{"compound": "a-In–Ga–Zn–O with cation ratio In:Ga:Zn = 3:2:1", "system": "In atom (bonded to 5 O; 3.64 Å from the defect) at an O vacancy (charge +2; the missing O was bonded to 1 In, 1 Ga and 1 Zn; nearest metals Ga at 2.1 Å, Zn at 2.1 Å, In at 2.2 Å, Ga at 3.1 Å and Ga at 3.3 Å)", "method": "LAK on r²SCAN geometries", "remark": "such values missed their lab check, which had only other elements; a learned potential made the glass", "QCC C_Q for In-115 [MHz]": -213}
{"compound": "Ge-doped Zn2SnO4 (P4122), 12.5% Ge_Sn, 1.5×10²¹ cm⁻³", "system": "periodic array of neutral dopants, at the undoped r2SCAN lattice, no spin-orbit coupling", "method": "TASK on r²SCAN geometries", "remark": "not checked against measurements", "no. of free carriers per dopant (host conduction or valence band)": 0.00}
{"compound": "anatase TiO2", "system": "Mn(Ti), charge +1, spin 2, about Cs symmetry, nucleus: O with 1 Mn at 1.88 Å and 2 Ti at 1.95 Å, 1.88 Å from the atom with the most spin", "method": "PBEsol on HSE06 geometries", "remark": "a lower, rearranged state exists; a state with opposed spins is lower; the ground state is unsure; not a gapped ground state in this method", "isotropic hyperfine parameter a for ¹⁷O [MHz]": 0.20, "anisotropic part b of the ¹⁷O hyperfine interaction (A∥ = a_iso + 2b) [MHz]": 2.00, "electric quadrupole interaction constant eQV_zz/h of O-17 [MHz]": 2.36, "spin density integrated over the atom's Voronoi cell [electrons]": 0.029}
{"compound": "interstitial C at the Σ9 (221)[1-10] symmetric tilt grain boundary in fluorite CoSi2", "system": "one solute atom per 1.27 nm²", "method": "DFT-PBEsol", "remark": "not checked against measurements; it's nearly two separate defects in one place; on the faces it's nearly two separate defects", "Rice-Wang strengthening energy per solute atom (positive = strengthening, negative = embrittling), solute in its most stable site on either fracture surface [eV]": -1.23}
{"compound": "Mo(110) with one threefold-site O atom per two top-layer Mo atoms (2×1 periodicity)", "system": "W atom (bonded to 5 Cl, and to O of the surface) of intact adsorbed WCl5, coverage 0.89 per nm²", "method": "r²SCAN ΔSCF on r²SCAN+rVV10 geometries", "remark": "its lab check passed, but had no case like this; partly dissociated, with a bond stretched by over 18%; its calibration, in a metal, may not carry over; at best metastable, as a reacted form is lower; about the mean of a spin-split line; may include a change of magnetic state; less sure for a transition metal in a compound", "EB(W 4f7/2) (EF = 0, calibrated to one experimental line) [eV]": 32.37}
{"compound": "a-Al2O3 on a-SiO2", "system": "Al atom (bonded to 5 O at 1.81 to 2.01 Å; 4.0 Å from the defect's centre; at the interface) at an O vacancy with added 2 H (charge +4; 1.4 Å into the amorphous Al2O3 from the interface) in a stack", "method": "r²SCAN ΔSCF on HSE06 geometries", "remark": "atoms' shifts narrowly missed their lab check; one small model of the interface; includes a wider rearrangement of the stack; an unsure alignment; the passivant doesn't stay bonded at the defect; the frozen core made Al's shifts 12% off in test molecules", "Al 2p binding energy shift relative to the average inside the defect-free amorphous Al2O3 [eV]": 3.22}
{"compound": "protonolysis reaction MoOCl4(g) + CH3SH(g) → MoO(CH3S)Cl3(g) + HCl(g)", "method": "ωB97M-V//ωB97X-D3(BJ)", "remark": "this method missed its lab check on transition metals' reaction enthalpies", "enthalpy change of the reaction at 298 K [kJ/mol]": -6.5, "molar Gibbs energy change on reaction at 100 °C and a pressure of 1 bar [kJ/mol]": -0.4, "molar Gibbs energy change on reaction at 200 °C and a pressure of 1 bar [kJ/mol]": 1.5, "molar Gibbs energy change on reaction at 300 °C and a pressure of 1 bar [kJ/mol]": 3.2, "molar Gibbs energy change on reaction at 400 °C and a pressure of 1 bar [kJ/mol]": 4.9}
{"compound": "m-HfO2", "system": "nearest-neighbor W(Hf)–La(Hf) pair, charge -1, spin 1, about C1 symmetry, nucleus: W with 7 O at 1.97 to 2.21 Å, part of the defect and with the most spin", "method": "DD-PBE0 on HSE06 geometries", "remark": "transition-metal guests' couplings missed their lab check; much of the isotropic part may be the PAW potential's error; the PAW potential made test molecules' isotropic parts too large; the orbital term is left out, and may be large; the isotropic part lacks core polarization", "isotropic component of the ¹⁸³W hyperfine interaction [MHz]": -196}
{"compound": "amorphous In-Zn oxide (In:Zn = 2:1)", "system": "O atom (bonded to 2 In and 2 Zn; 3.42 Å from the defect) at an O vacancy holding one H (charge +1; as H on metal; the missing O was bonded to 1 In and 2 Zn; nearest metals Zn at 1.9 Å, In at 1.9 Å, Zn at 2.4 Å, In at 3.4 Å and In at 3.5 Å)", "method": "HSE06 on r²SCAN geometries", "remark": "such values missed their lab check; a learned potential made the glass; the sign means little, as η is near 1", "nuclear quadrupole coupling constant C_Q of ¹⁷O [MHz]": 1.59}
{"compound": "hexagonal La2O3", "space_group": "#164", "system": "nearest-neighbor V(O)–N(O) pair, charge 0, spin 1/2, on the O site with 6 La at a mean 2.73 Å and the O site with 4 La at a mean 2.39 Å, about Cs symmetry, nucleus: La with 6 O at 2.30 to 2.71 Å, 3.91 Å from the atom with the most spin, mean of 2 alike", "method": "PBEsol on HSE06 geometries", "spin density integrated over the atom's Voronoi cell [electrons]": 0.129}
{"compound": "C substituting for Si near the SiO2/4H-SiC interfaces on the (0001) and (000-1) faces, model 3", "system": "0.8 Å into the 4H-SiC from interface 1, the Si face, (0001), of 4H-SiC against SiO2, at a site bonded to 3 C + 1 O, Fermi level at the VBM of 4H-SiC, against graphite and Si", "method": "DFT (r2SCAN)", "remark": "one site in one model; not checked against measurements", "formation energy, charge state +1 [eV]": 5.66, "formation energy, charge state 0 [eV]": 5.36, "formation energy, charge state -1 [eV]": 7.19, "formation energy, charge state -2 [eV]": 9.84}
{"compound": "α-In2Se3-type monolayer of GaInSe2Te with Se-Ga-Te-In-Se stacking from the bottom", "system": "the polar form is the one with its fourfold metal below, in a form with sixfold metals and the middle anion centred (AbCaB), on the polar form's lattice", "method": "HSE06 on r²SCAN+rVV10 geometries", "remark": "not checked against measurements; rough, as the gap is nearly or fully closed", "relative energy (polar phase set to zero) [meV per 5-atom cell]": 364.53}
{"compound": "adsorbate-free α-Al2O3(0001)", "system": "band of the umbrella of CH3 bonded to Si (2 modes per cell) at the reacting site after the step SiMe2(NMe2)2 → SiMe2(NMe2)* + NMe2*, 1.4 nm² cell", "method": "DFT-PBEsol", "remark": "such values missed their lab check in r2SCAN+rVV10; other bonds also changed, which the equation doesn't show; the product may have lower forms", "harmonic band position averaged over modes with intensities as weights [cm⁻¹]": 1223}
{"compound": "diamond cubic Si", "system": "nearest-neighbor Te(Si)–Bi(Si) pair, in its lowest form at each charge", "method": "DFT (r2SCAN)", "relaxation volume of the defect with charge +1, electron chemical potential at the VBM [Å³]": 27.3, "ΔV_rel (q = +1, EF = EC) [Å³]": 24.5, "rate of change of the formation energy with equibiaxial tensile strain in (001), charge +1, Fermi level at the top of the valence band [meV/%]": -209, "rate of change of the formation energy with uniaxial-stress tensile strain along [110], q = +1, Fermi energy at the valence band edge, lowest value over orientations [meV/%]": -116, "max. dE_f/dε over orientations (uniaxial stress ∥ [110], tensile ε > 0, q = +1, EF = E_VBM) [meV/%]": -80}
{"compound": "F/NH-terminated β-Si3N4(0001) (6.0 F/nm², 6.0 NH/nm²)", "system": "etch step (*N)2SiF2 + HCl(g) → (*N)SiClF2 + *NH (HCl breaking the Si-N back bond; once the site has reacted with 1 HF; the site also has a dative bond to *NH2), 1.50 nm² cell", "method": "transition-state theory on rev-vdW-DF2//r²SCAN+rVV10", "remark": "r2SCAN+rVV10 missed its lab check on barriers", "log10 of the reaction rate per free site in s⁻¹ from the gas phase at 1 Torr and 25 °C": -30.0, "log10 of the reaction rate per free site in s⁻¹ from the gas phase at 1 Torr and 250 °C": -16.4, "log10 of the reaction rate per free site in s⁻¹ from the gas phase at 1 Torr and 600 °C": -9.0, "decadic logarithm of the barrier-crossing rate constant in s⁻¹ from the adsorbed state at 25 °C": -25.4, "decadic logarithm of the barrier-crossing rate constant in s⁻¹ from the adsorbed state at 250 °C": -9.7, "decadic logarithm of the barrier-crossing rate constant in s⁻¹ from the adsorbed state at 600 °C": -1.4}
{"compound": "an N vacancy near the interface of Si3N4 on the polar faces of Al0.25Ga0.75N", "system": "3.9 Å into the Al0.25Ga0.75N from interface 1, the metal face, (0001), of Al0.25Ga0.75N against Si3N4, total charge +1, reaction: the N vacancy + H2 → 2 H on its cations", "method": "HSE06 + transition-state theory with a kT/h prefactor", "remark": "one path at one site in one model; not checked against measurements", "base-10 logarithm of the reverse rate constant (s⁻¹) including zero-point energy at 125 °C": -16.3, "base-10 logarithm of the reverse rate constant (s⁻¹) including zero-point energy at 400 °C": -4.2}